H_Si in WSi2(112) (tetragonal phase, Si termination, depth 0.5 Å), H sits at the side of the vacancy, whose formation is included by rev-vdW-DF2 (remark: a whole plane shifted sideways, so it may depend on the slab's size) => z(H) − z(top atoms of clean surface) 0.12 Å, off-site displacement of H 1.62 Å, distance from the hydrogen atom to its nearest silicon neighbor 1.75 Å, distance from the hydrogen atom to its nearest tungsten neighbor 1.88 Å, atoms-in-molecules (AIM) charge of hydrogen -0.46 e, max. host atom displacement 0.33 Å
TS for H penetration into the Al/Ni-terminated NiAl(110) surface, adsorbed hydrogen at 10.0 atoms per nm² (7 per cell), only the most loosely bound atom going subsurface, between its most favorable sites on the surface and at most 2.15 Å below it by rev-vdW-DF2 => z(H) − z(top atoms of clean surface) -1.22 Å, distance from the hydrogen atom to its nearest nickel neighbor 1.58 Å, distance from the hydrogen atom to its nearest aluminum neighbor 1.78 Å, distance between H and its nearest H neighbour in the adsorbed layer 2.56 Å, atoms-in-molecules (AIM) charge of hydrogen -0.60 e
the transition state for diffusion of H into the W(110) surface, 1.8 H atoms/nm², between its most stable site on the surface and that up to 2.15 Å deep by rev-vdW-DF2 => z(H) − z(top atoms of clean surface) -0.80 Å, distance from the hydrogen atom to its nearest tungsten neighbor 1.78 Å, atoms-in-molecules (AIM) charge of hydrogen -0.47 e
hydrogen incorporated at one Al lattice site 2.3 Å beneath the Al-terminated (001) surface of CuAl2 (θ), H sits at the side of the vacancy, whose formation is included by rev-vdW-DF2 => z(H) − z(top atoms of clean surface) -1.51 Å, off-site displacement of H 1.41 Å, distance from the hydrogen atom to its nearest aluminum neighbor 1.76 Å, atoms-in-molecules (AIM) charge of hydrogen -0.88 e, max. host atom displacement 0.34 Å
interstitial H in the Pd(111) subsurface, areal hydrogen concentration 1.7 nm⁻², lowest-energy configuration with the atom 2.15–4.3 Å below the surface by rev-vdW-DF2 => z(H) − z(top atoms of clean surface) -3.27 Å, distance from the hydrogen atom to its nearest palladium neighbor 1.92 Å, atoms-in-molecules (AIM) charge of hydrogen -0.01 e
H penetration TS at Al3Ta(110) (Al-terminated), H areal density 1.4 nm⁻², path endpoints: lowest-energy sites on the surface and up to 2.15 Å below it by rev-vdW-DF2 => z(H) − z(top atoms of clean surface) -1.18 Å, distance from the hydrogen atom to its nearest aluminum neighbor 1.74 Å, distance from the hydrogen atom to its nearest tantalum neighbor 1.79 Å, atoms-in-molecules (AIM) charge of hydrogen -0.97 e
interstitial H in the Cu(111) subsurface, H adlayer at 15.8 at./nm² (8 at./cell), most weakly held atom buried at its energetically preferred site 2.15–4.3 Å down, rest of the layer still on the surface by rev-vdW-DF2 => z(H) − z(top atoms of clean surface) -2.96 Å, distance from the hydrogen atom to its nearest copper neighbor 1.79 Å, distance between H and its nearest H neighbour in the adsorbed layer 4.23 Å, atoms-in-molecules (AIM) charge of hydrogen -0.22 e
subsurface interstitial H under the Ru(0001) surface, 1.7 H atoms/nm², most stable site up to 2.15 Å deep by rev-vdW-DF2 => z(H) − z(top atoms of clean surface) -0.72 Å, distance from the hydrogen atom to its nearest ruthenium neighbor 1.81 Å, atoms-in-molecules (AIM) charge of hydrogen -0.17 e
H incorporated interstitially just under the mixed Al–Rh termination of RhAl(110), 10.6 H/nm² adlayer (8 per cell), weakest-bound atom placed in its most stable position at most 2.15 Å beneath the surface, all others adsorbed by rev-vdW-DF2 => z(H) − z(top atoms of clean surface) -0.62 Å, distance from the hydrogen atom to its nearest rhodium neighbor 1.71 Å, distance from the hydrogen atom to its nearest aluminum neighbor 1.90 Å, distance between H and its nearest H neighbour in the adsorbed layer 2.37 Å, atoms-in-molecules (AIM) charge of hydrogen -0.45 e
the transition state for diffusion of H into the Rh(111) surface, the most weakly bound atom of an adsorbed layer of 10.6 H atoms/nm² (6 per cell), with the others left on the surface, between its most stable site on the surface and that up to 2.15 Å deep by rev-vdW-DF2 => z(H) − z(top atoms of clean surface) -0.17 Å, distance from the hydrogen atom to its nearest rhodium neighbor 1.68 Å, distance between H and its nearest H neighbour in the adsorbed layer 2.95 Å, atoms-in-molecules (AIM) charge of hydrogen -0.12 e
subsurface interstitial H under the Sc-terminated ScSi(010) surface, axes c < a < b, 1.7 H atoms/nm², most stable site up to 2.15 Å deep by rev-vdW-DF2 => z(H) − z(top atoms of clean surface) -1.85 Å, distance from the hydrogen atom to its nearest silicon neighbor 1.84 Å, distance from the hydrogen atom to its nearest scandium neighbor 1.92 Å, atoms-in-molecules (AIM) charge of hydrogen -0.65 e
CoSi(100) slab with one H atom substituted at the Si site 3.0 Å below its Co/Si-terminated surface, H sits at the side of the vacancy, whose formation is included by rev-vdW-DF2 => z(H) − z(top atoms of clean surface) -2.44 Å, off-site displacement of H 0.99 Å, distance from the hydrogen atom to its nearest cobalt neighbor 1.68 Å, atoms-in-molecules (AIM) charge of hydrogen -0.16 e, max. host atom displacement 0.12 Å
H adatom on Al(111), 2.0 H/nm², most stable site by rev-vdW-DF2 => z(H) − z(top atoms of clean surface) 0.74 Å, distance from the hydrogen atom to its nearest aluminum neighbor 1.92 Å, atoms-in-molecules (AIM) charge of hydrogen -0.91 e
H in place of one Si atom 4.5 Å below the Si-terminated CoSi2(111) surface, H sits at the side of the vacancy, whose formation is included by rev-vdW-DF2 => z(H) − z(top atoms of clean surface) -5.20 Å, off-site displacement of H 1.06 Å, distance from the hydrogen atom to its nearest silicon neighbor 1.72 Å, distance from the hydrogen atom to its nearest cobalt neighbor 1.74 Å, atoms-in-molecules (AIM) charge of hydrogen -0.36 e, max. host atom displacement 0.20 Å
H_Mo defect 1.1 Å beneath the Si-terminated surface of tetragonal MoSi2(112), H sits at the side of the vacancy, whose formation is included by rev-vdW-DF2 (remark: metastable, as the impurity lies lower away from the site) => z(H) − z(top atoms of clean surface) 0.63 Å, off-site displacement of H 2.36 Å, distance from the hydrogen atom to its nearest silicon neighbor 1.50 Å, atoms-in-molecules (AIM) charge of hydrogen -0.57 e, max. host atom displacement 0.41 Å